Calculated properties

Task: estimate the PBEsol on HSE06 geometries result for a F-for-O substitution complexed with an Y-for-Hf substitution in monoclinic hafnia (P2₁/c) (charge -1, spin 1/2, on the O site with 3 Hf at a mean 2.08 Å, about C1 symmetry, nucleus: Y with 6 O at 2.15 to 2.33 Å and 1 F at 2.24 Å, part of the defect, 4.22 Å from the atom with the most spin).
Answer: integrated spin magnetization in the atom's Voronoi volume 0.001 electrons